First-principles data

reaction Ir(MeCp)(cod)* → Ir(cod)* + (MeCp)* on Ir(211) precovered with 1.1 (MeCp) per nm², 1.82 nm² cell, cod: 1,5-cyclooctadiene
functional: harmonic transition-state theory on RPBE//rev-vdW-DF2
remark: may be too fast, as any rise to the separated fragments isn't counted
log10(s_r) at 300 °C, with s_r the reactive sticking coefficient without blocking by the layer: -7.5

RhCl(CO)2* dissociation into RhCl(CO)* and CO* on Rh(111) with 6.0 preadsorbed CH3 per nm², supercell area of 1.01 nm²
functional: harmonic transition-state theory on optB88-vdW//rev-vdW-DF2
remark: the same calculation in rev-vdW-DF2 missed its lab check on clean surfaces' barriers; the barrier may be too high, as the path starts above the reactants' lowest state; the layer rearranges into a higher form than its reference, and a lower one may exist; the search may have missed a lower arrangement of the layer; any barrier to entering the layer is left out; may be too fast, as any rise to the separated fragments isn't counted
log10(s_r) at 300 °C, with s_r the reactive sticking coefficient without blocking by the layer: 0.0

CH3CH2OH* → CH3CHOH* + H* on Ru(0001) already carrying 2.0 × 10¹⁴ CH2CHCHCH2/cm², supercell area of 1.02 nm²
functional: harmonic transition-state theory on r2SCAN+rVV10//rev-vdW-DF2
remark: the same calculation in rev-vdW-DF2 missed its lab check on clean surfaces' barriers; any barrier to entering the layer is left out
log10(s_r) at 300 °C, with s_r the reactive sticking coefficient without blocking by the layer: -2.9

the reaction CH3CH(CH3)OH* → CH3CH(CH3)O* + H* on Mo(110) precovered with 2.3 (Cp) per nm², 1.75 nm² cell
functional: harmonic transition-state theory on optB88-vdW//rev-vdW-DF2
remark: the same calculation in rev-vdW-DF2 missed its lab check on clean surfaces' barriers; any barrier to entering the layer is left out; may be too fast, as any rise to the separated fragments isn't counted
log10(s_r) at 300 °C, with s_r the reactive sticking coefficient without blocking by the layer: 0.0